Calculations on an O atom (bonded to O and Si of the surface) of adsorbed atomic O on dried amorphous SiO2, with strained, exposed Si and 1.4 free OH per nm² (coverage 0.69 per nm²) with r2SCAN ΔSCF on r2SCAN+rVV10 geometries (remark: its lab check passed, but had no case like this; one small patch, and a learned potential made the glass; the surface is metastable, as it has a lower form; a bond of the surface opens; less sure, as electrons probably drifted into a level that the hole pulls down) yield a core-level O 1s binding energy (from the vacuum level of the adsorbate-free surface, calibrated to one measured line) of 539.41 eV, a core-level O 1s binding-energy shift (relative to the substrate's own line) of 1.24 eV and a final-state (screening) part of the O 1s shift (relative to the substrate's own line) of -0.32 eV.
With optB88-vdW//rev-vdW-DF2, we obtain for the bond scission of adsorbed CH3C(CH)OH that gives CH3C(CH)O* and H* on iridium (211) (remark: not checked against measurements) a reaction energy (each species adsorbed separately) of -0.60 eV.
With r2SCAN + spin-orbit coupling + Boltzmann transport with a constant mean free path, we obtain for hexagonal CaGaSn in P6_3/mmc, no. 194 (relaxed using the r2SCAN functional) (remark: the same calculation in r2SCAN missed its lab check; a component's sign depends on the scattering that is assumed) an ordinary weak-field Hall coefficient at 295 K (negative if electron-like) (field along a) of -35.4 ×10⁻¹⁰ m³/C, an ordinary weak-field Hall coefficient at 295 K (negative if electron-like) (field along c) of -27.0 ×10⁻¹⁰ m³/C and an ordinary weak-field Hall coefficient at 295 K (negative if electron-like) (averaged over directions) of -32.6 ×10⁻¹⁰ m³/C.
With r2SCAN+rVV10, we obtain for AlMe3 adsorbed on fluorinated β-Ga2O3(010), with 2.9 terminal F and 8.7 bridging F per nm² (molecularly adsorbed at 0.73 per nm²) (remark: partly dissociated, with a bond stretched by over 18%; the surface is metastable, as it has a lower form; at best metastable, as a reacted form is lower in r2SCAN+rVV10) a shortest bond from adsorbate C to surface Ga of 2.01 Å, a shortest bond from adsorbate Al to surface F of 1.74 Å, a largest change in Al-C bond length on adsorption of 0.451 Å and a largest change in C-H bond length on adsorption of 0.013 Å.
With RPBE//rev-vdW-DF2, we obtain for the reaction Mo(CH2CHCH2)Cp(CO)2* + H* → MoCp(CO)2* + CH3CHCH2* on Mo(111) (remark: this method puts whole depositions too far uphill) a reaction energy (each species adsorbed separately) of -1.26 eV.
With ωB97M-V//ωB97X-D3(BJ), we obtain for the gas-phase dissociation CF2=CH⁺ → C2HF⁺ + F (parent molecule: 2,2-difluorovinyl radical) (remark: not checked against measurements; a ground state's spin is unsure) a dissociation energy at 0 K of 3.60 eV.
With CCSD(T)//PBE0-D3(BJ), we obtain for the gas-phase reaction TaH3Cp2 → TaHCp2 + H2 (remark: not checked against measurements) a reaction enthalpy at 298 K of 130.8 kJ/mol.
With ωB97M-V/SMD//B3LYP-D4, we obtain for the wet-etch reaction in which NH3 in water breaks the Si-Si bond of silicon modeled as a Si(OH)3-SiH3 cluster (3 additional explicit water molecules, 1 M etchant, associative mechanism) (remark: this method missed its lab check) a gas-phase electronic part of the Gibbs energy barrier at 25 °C of 47.2 kJ/mol, a continuum solvation part of the Gibbs energy barrier at 25 °C of -17.5 kJ/mol, a zero-point part of the Gibbs energy barrier at 25 °C of 10.0 kJ/mol, a thermal enthalpy part of the Gibbs energy barrier at 25 °C of -2.8 kJ/mol and an entropic (-TΔS) part of the Gibbs energy barrier at 25 °C of 58.1 kJ/mol.
Calculations on Mn on W's site at the top of the slip by 1/2[11-1] on (112) in W in Im-3m with r²SCAN (remark: not checked against measurements) yield a segregation energy (on the site nearest the fault plane, negative if bound) of -0.531 eV.
With HSE06, we obtain for interstitial O2 in a-InGaZnO4 (cooling rate 270 K/ps) (at a site beside a void where it rests at charge 0 as a triplet O2 molecule, with O bonded to In at 2.60 Å, and O bonded to Zn at 2.37 Å, Fermi level at the conduction band minimum, against O2 gas) (remark: a learned potential made the glass; not checked against measurements, and a related check on crystals missed; without dispersion; one site in one model) a formation energy (charge 0) of 1.43 eV, a formation energy (charge -1) of 0.39 eV and a formation energy (charge -2) of -0.19 eV.
With RPBE//rev-vdW-DF2, we obtain for the reaction 1/2 CoSi(s) + SiH2Cl2(g) → 1/2 CoSi2(s) + 1/2 SiCl4(g) + H2(g) (remark: not checked against measurements) an electronic reaction energy of -0.03 eV, a reaction free energy with each gas at 1 bar (200 °C) of -0.21 eV, a reaction free energy with each gas at 1 bar (300 °C) of -0.24 eV and a reaction free energy with each gas at 1 bar (400 °C) of -0.27 eV.
Calculations on an In atom (neighbours O at 2.04, 2.08, 2.08 and 2.14 Å; H at 2.17 Å; nearest metal Ga at 3.10 Å; 2.17 Å from the defect) at interstitial H (charge 0; as H on metal; nearest metals Zn at 1.6 Å, In at 2.2 Å, Ga at 2.5 Å, Ga at 3.1 Å and Ga at 3.2 Å) in a-In–Ga–Zn–O with cation ratio In:Ga:Zn = 1:3:2 with HSE06 on r2SCAN geometries (remark: a learned potential made the glass; the structure isn't a minimum in HSE06; this method's Ga and In couplings were 30 to 70% too small in two measured radicals; the isotropic part lacks core polarization; this form is never the stable one in HSE06) yield an isotropic ¹¹⁵In hyperfine coupling of -90.9 MHz, a principal ¹¹⁵In hyperfine value (smallest in size) of -89.1 MHz, a principal ¹¹⁵In hyperfine value (middle in size) of -91.3 MHz and a principal ¹¹⁵In hyperfine value (largest in size) of -92.5 MHz.
With HISS, we obtain for a Cu_Hf center in monoclinic HZO in Pc, no. 7 (spin state with total moment 3 μB for defect charge +2 and 4 μB for defect charge +1, metastable form of the defect at charge +2) (remark: the same atoms are lower as another defect; may be a broken-symmetry spin state; one charge is never the lowest (negative U); the spin is unsure; such values missed their lab check) a vertical emission energy if radiative (electron capture at charge +2) of 4.20 eV.
Calculations on a Ga atom (bonded to 5 O at 1.85 to 2.22 Å) in a-In–Ga–Zn–O with cation ratio In:Ga:Zn = 2:2:1 (undefected host, quenched structure no. 5) with r²SCAN (remark: such values missed their lab check; a learned potential made the glass) yield a quadrupole coupling C_Q of ⁷¹Ga of -11.9 MHz and a field-gradient asymmetry η of 0.81.
Calculations on AlF2I on Al/Rh-terminated RhAl(110) with rev-vdW-DF2 (remark: this method missed its lab check; a pose with a barely broken bond is lower; some starts fell apart, so it may be short-lived) yield an adsorption energy (negative if bound) of -2.04 eV and a formation energy (against Al(s), HF(g), HI(g) and H2(g)) of -5.42 eV.
Calculations on a freestanding 0.45-nm-thick (100)-oriented thin film of cubic IrAl in Pm-3m, no. 221 (3 atomic layers, Al-terminated on both sides, T = 300 K, transport along [011]) with r²SCAN (remark: not checked against measurements) yield a ballistic conductance per width of 5.34 G₀/nm, a ballistic conductance per cross-sectional area of 0.921 ×10¹⁵ S/m², a ratio to the bulk's ballistic conductance per area of 3.01 and a ratio to the bulk's conductivity (at the same constant relaxation time) of 2.13.
Calculations on tetrakis(dimethylamido)hafnium adsorbed on a full inhibitor layer of bis(dimethylamino)dimethylsilane (bound by SiMe2(NMe2)2 + H* → SiC4H12N* + C2H7N; 2.0 per nm²) on β-Si3N4(0001) surface with OH and NH densities of 6.0 and 6.0 nm⁻², respectively (in-plane cell area 1.50 nm²) with transition-state theory on optB88-vdW//r2SCAN+rVV10 (remark: not checked against measurements; the slab has a lower form; with estimated vibrations) yield a log10 of the rate constant of molecular desorption in s⁻¹ (150 °C) of 10.9 and a log10 of the rate constant of molecular desorption in s⁻¹ (250 °C) of 12.5.
Calculations on intralayer H interstitial in free-standing monolayer 2H-MoTe2 with rev-vdW-DF2 yield a most stable charge with Fermi level in mid gap of 1 e.
With HSE06, we obtain for P21/c Hf0.5Zr0.5O2 with 6.25% of the cations replaced by Y, charge-balanced by O vacancies at 1.56% site concentration (cell and ions relaxed to zero stress, single Hf15Zr15Y2O63 SQS cell) (remark: not checked against measurements) a shortest edge of the pseudocubic cell of 5.170 Å, a middle edge of the pseudocubic cell of 5.195 Å and a longest edge of the pseudocubic cell of 5.332 Å.
With harmonic transition-state theory on optB88-vdW//rev-vdW-DF2, we obtain for the reaction HCN* → CH* + N* on Al-terminated θ-CuAl2(001) (remark: the same calculation in rev-vdW-DF2 missed its lab check on barriers) a log10 of the backward rate constant in s⁻¹ (300 °C, per site at unit coverages) of -7.8 and a log10 of the reaction probability per collision from the gas (300 °C) of 0.0.
Calculations on a free-standing 0.43 nm diameter [100] nanowire of Rh in Fm-3m (4 atoms per repeat, 300 K, current along the wire) with r²SCAN (remark: not checked against measurements; magnetic here, unlike the bulk, perhaps spuriously) yield a ballistic conductance (Fermi level shifted by -0.2 eV) of 3.30 G₀, a ballistic conductance (Fermi level shifted by -0.1 eV) of 3.44 G₀, a ballistic conductance (Fermi level shifted by +0.1 eV) of 4.04 G₀ and a ballistic conductance (Fermi level shifted by +0.2 eV) of 3.84 G₀.
Calculations on the gas-phase reaction BH2(nPr) → BH2 + nPr with ωB97M(2)//PBE0-D3(BJ) (remark: not checked against measurements) yield a bond dissociation enthalpy at 298 K of 433.8 kJ/mol.
With RPBE on rev-vdW-DF2 geometries, we obtain for one Cs atom on free-standing monolayer 1H-NbS2 with one S vacancy in the upper face (remark: the same calculation in r2SCAN+rVV10 missed its lab check) an energy relative to the free atom (at the transition state for passing through) of 4.87 eV and an energy relative to an adatom on the pristine sheet (at the transition state for passing through) of 8.17 eV.
With r²SCAN, we obtain for an O atom (bonded to 1 In, 1 Ga and 1 Zn; 2.94 Å from the defect) at an O vacancy holding one H (charge -1; as H on metal; the missing O was bonded to 2 In and 2 Zn; nearest metals Zn at 1.5 Å, Zn at 2.1 Å, In at 2.5 Å, In at 2.5 Å and In at 2.9 Å) in a-In–Ga–Zn–O with cation ratio In:Ga:Zn = 2:1:1 (remark: not checked against measurements; a learned potential made the glass; it may ionize in a larger cell; metals trap two of the electrons, and in HSE06 such forms are almost never as stable as charge +1; includes a lasting rearrangement of the glass; without the cell's charged background, about 0.2 eV higher per unit of positive charge; with the core hole its sign may differ) an initial-state O 1s binding-energy shift (relative to its element's mean in the defect-free film) of -0.25 eV and an initial-state O 1s binding-energy shift (relative to the same atom without the defect) of -0.11 eV.
Calculations on HCOOH adsorbed on Co(0001), with a full layer of H in fcc hollows (coverage 1.19 per nm², reacted: CH3O2 (with H from the surface, on Co)) with rev-vdW-DF2 (remark: not checked against measurements; other products may be lower) yield a reactive adsorption energy from the gas (negative if exothermic) of 0.00 eV.
Calculations on a single gas-phase pair of neutral Mg and Ta atoms (head-on approach along the lowest potential curve found, at the stated c.m. energy) with scalar-relativistic ωB97M-V (remark: not checked against measurements) yield a distance of closest approach (at 300 eV) of 0.759 Å, a distance of closest approach (at 1000 eV) of 0.538 Å and a distance of closest approach (at 3000 eV) of 0.3713 Å.
With r²SCAN, we obtain for O vacancy with added H near the amorphous HfO2/amorphous InGaZn4O7 interface (1.8 angstroms inside the HfO2 (amorphous) from interface 1) (remark: one site in one model; shallow levels aren't counted; the passivant doesn't stay bonded at the defect) a stable charge across the gap of amorphous InGaZn4O7 of 3 e.
Calculations on P21/c Hf0.25Zr0.75O2 with 6.25% of the cations replaced by Sc, charge-balanced by O vacancies at 1.56% site concentration (cell and ions relaxed to zero stress, single Zr23Hf7Sc2O63 SQS cell) with LDA (remark: not checked against measurements) yield a mean optical permittivity of 5.17.
Calculations on the reaction Si-C + H2 → Si-H + H-C of one molecule with one Si-C bond in a-SiCN:H with 39 at.% H (modeled as Si36N22C28H54) (for the bond that gave the lowest TS in the search) with r2SCAN on r2SCAN+rVV10 geometries (remark: barely checked against measurements; the glass is a bond-switching model; probably about 0.2 eV too low, to judge by coupled cluster on molecules) yield an activation barrier (from the molecule's lowest state beside the bond) of 1.87 eV.
With HSE06 on r2SCAN geometries, we obtain for an O atom (neighbours Ga at 1.84 Å (which has 4 O), Ga at 1.86 Å (4 O), Zn at 2.08 Å (5 O); 2.91 Å from the defect) at an O vacancy (charge +1; the missing O was bonded to 3 Ga and 1 Zn; nearest metals Ga at 1.7 Å, Ga at 2.0 Å, Ga at 2.4 Å, Zn at 2.6 Å and Ga at 3.6 Å) in a-In–Ga–Zn–O with cation ratio In:Ga:Zn = 1:4:1 (remark: not checked against measurements; a learned potential made the glass; this form is never the stable one in HSE06) an isotropic ¹⁷O hyperfine coupling of -26.7 MHz, a principal ¹⁷O hyperfine value (smallest in size) of -16.6 MHz, a principal ¹⁷O hyperfine value (middle in size) of -16.6 MHz and a principal ¹⁷O hyperfine value (largest in size) of -46.8 MHz.
Calculations on the gas-phase dissociative ionization e⁻ + MoCp(allyl)(CO)2 → MoCp(CO)2 + allyl⁺ + 2 e⁻ with B2GP-PLYP-D3(BJ)//ωB97X-D3(BJ) (remark: not checked against measurements) yield a thermochemical threshold energy at 0 K of 11.67 eV.
Calculations on the reaction O-H* + Hf(NMe2)4 → O-Hf(NMe2)3* + HNMe2 (Hf(NMe2)4 = tetrakis(dimethylamido)hafnium) at a full inhibitor layer of trimethoxy(phenyl)silane (bound by SiPh(OMe)3 + H* → SiC8H11O2* + CH4O; 2.5 per nm²), less one molecule per cell, on amorphous HfO2 with 6.7 OH per nm² (1.19 nm² cell) with r2SCAN+rVV10 (remark: a surface atom is drawn up, over an unknown barrier; an unconfirmed saddle; one patch of a glass that a learned potential made; the reference layer relaxed to a lower form) yield a reacting H-N distance at the transition state of 1.74 Å, a reacting Hf-O distance at the transition state of 2.78 Å, a reacting O-H distance at the transition state of 1.00 Å and a reacting Hf-N distance at the transition state of 2.09 Å.